[rev-vdW-DF2] H2O adsorbed on the (010) surface of ScSi with mixed Sc/Si termination (lattice parameters c < a < b): shortest adsorbate-to-substrate O–Sc bond distance = 2.28 Å, O–H bond distance in the adsorbate = 0.98 Å